Computed values

Calculations on pyridine (C5H5N) on the clean (10-10) surface of ruthenium (intact molecule, surface coverage 1.09 nm^-2) with rev-vdW-DF2 yield a closest bonding distance of adsorbate N to surface Ru of 2.10 Å.